Calculated properties

When the Cd<sub>i</sub> (q = 0) defect in CdSnCl<sub>6</sub> in R-3 (periodic cell with 32 atoms) is calculated with hybrid DFT (HSE06), the calculated E<sub>gap</sub> (HOMO-LUMO) is 1.708 eV.
When the V<sub>Sc</sub> (q = 0) defect (next to 2 As and 3 S) in Sc<sub>8</sub>As<sub>4</sub>S<sub>3</sub> in C2/m (30-atom supercell, referenced to the pure elements) is calculated with AM05 (remark: doubtful: it includes the strain energy of another functional's geometry), the defect formation energy is 2.43 eV.